DFT-r2SCAN predicts that LaBiReO₅ [C2/m] (non-spin-polarized) has a volumetric mass density of 8.59 g cm⁻³ and a cohesive energy per atom of 5.72 eV atom⁻¹.
r²SCANh predicts that SrBe₃O₄ [P6̄2c] has a magnetic moment of 0.00 μB/atom.
DFT-PBE predicts that La₈Ir₃Si₃ [R3] has a calculated energy band gap of 0.00 eV.
DFT-r2SCAN gives TaRe [Fd3̄m] an enthalpy of formation of -0.23 eV atom⁻¹.
r²SCAN+U+rVV10 gives MgGe(OH)₆ [P1] a magnetic moment of 0.00 μB/atom.
DFT-r2SCAN gives Ti₂FeCo₂Sb₂ [P4̄m2] a highest magnetic moment on any atom of 2.01 Bohr magnetons, a μ_0M_s of 0.25 T, a Fermi-level spin polarization magnitude of 38 % and an energy of the lowest non-ferromagnetic order relative to the ferromagnetic state of 12.3 meV per magnetic atom.
DFT-r2SCAN gives TiNbMn2Ga [I4mm] a G-modulus of 61 GPa and a modulus of elasticity in tension of 159 GPa.
r²SCAN+rVV10 gives AgBr9 [C2] an enthalpy of formation of -0.10 eV atom⁻¹.
r²SCAN+rVV10 predicts that AuIn₂AsTe₂ [C222] has a magnetic moment of 0.00 μB/atom.
DFT-r2SCAN predicts that La₂BiH₃ [P3̄m1] has a volumetric mass density of 7.14 g cm⁻³, a signed distance to the hull of all other phases (positive above) of 32 meV/atom and a cohesive energy per atom of 3.72 eV atom⁻¹.
DFT-HSE06 gives Li₂CuInAs₂ [I4̄2d] a calculated energy band gap of 0.68 eV.
DFT-HSE06 gives boron(III) fluoride [P2₁2₁2₁] a calculated direct band gap of 11.00 eV.
DFT-r2SCAN predicts that BaLaTiMoO6 [Pc] has a magnetic moment of 0.00 μB/atom.
DFT-r2SCAN gives CaCe(AsO₄)₂ [I4̄m2] a high-frequency dielectric constant ε_∞ (r2SCAN) of 4.26.
DFT-r2SCAN gives Cu2NiSnS4 [C2] an enthalpy of formation of -0.44 eV atom⁻¹.
r²SCAN+rVV10 gives Cs₃BAs₂ [C2/c] a V/N of 38.3 Å^3/atom.
DFT-r2SCAN gives zinc tin nitride [Pmc2₁] a volumetric mass density of 6.55 g cm⁻³, a signed distance to the hull of all other phases (positive above) of -70 meV/atom and a cohesive energy per atom of 3.67 eV atom⁻¹.
DFT-r2SCAN gives PtZnIn₂ [Cmcm] an enthalpy of formation of -0.33 eV atom⁻¹.
r²SCAN, quasi-harmonic to first order gives HfO2 [Pca21] a r²SCAN orientation-averaged coefficient of linear thermal expansion at 300 K of 6.7 ppm/K, a linear thermal expansivity α averaged from 300 K to 1000 K using the r2SCAN meta-GGA of 7.8 ppm/K and a mode-averaged Grüneisen parameter at 300 K calculated with the r²SCAN functional of 1.53. When HfO2 (monoclinic, P21/c) is measured, the linear thermal expansion coefficient is 5.8 10⁻⁶/K (polycrystal, 298 to 1573 K).
r²SCANh gives Li₃AlGeO₅ [Pna2₁] an enthalpy of formation of -2.48 eV atom⁻¹.
r²SCAN+rVV10 gives SrPdIn [Pnma] a volumetric mass density of 6.99 g cm⁻³, a signed distance to the hull of all other phases (positive above) of -16 meV/atom, a cohesive energy per atom of 3.73 eV atom⁻¹ and a N(E_F) of 0.47 per eV per atom.
DFT-r2SCAN gives CaEu(CO₃)₂ [Pmn2₁] a V/N of 12.0 Å^3/atom.
r²SCAN+U predicts that MgHf₅V₄F₃₀ [R3̄] has an enthalpy of formation of -3.75 eV atom⁻¹.
rev-vdW-DF2 predicts that magnesium indium telluride [I4̄2m] has an enthalpy of formation of -0.45 eV atom⁻¹.
DFT-PBE gives Fe₃Pt [Fm3̄m] a calculated energy band gap of 0.00 eV.
DFT-PBE predicts that dipotassium hexaiodoplatinate [P4/mnc] has an enthalpy of formation of -0.76 eV atom⁻¹.
G0W0 from r²SCAN, before the exciton gives B2 caesium bromide a calculated QP gap E_g (G₀W₀, no e–h interaction) of 7.39 eV.
r²SCAN+rVV10 gives vacancy-ordered double perovskite rubidium hexabromopalladate(IV) [Fm3̄m] a magnetic moment of 0.00 μB/atom.
vdW-DF3-opt2 predicts that HoPd4Au3 [I4/mmm] has a volumetric mass density of 14.61 g cm⁻³, a signed distance to the hull of all other phases (positive above) of 16 meV/atom and a N(E_F) of 0.37 per eV per atom.
DFT-PBE gives La2NiAs2 [Ibam] an enthalpy of formation of -1.17 eV atom⁻¹.
r²SCAN, of the electrons alone, at long wavelengths gives MgBeSi₂N₄ [Pc] a refractive index n of 2.047 and a birefringence Δn of 0.019.
r²SCAN+rVV10 predicts that As2O3 [C2] has a magnetic moment of 0.00 μB/atom.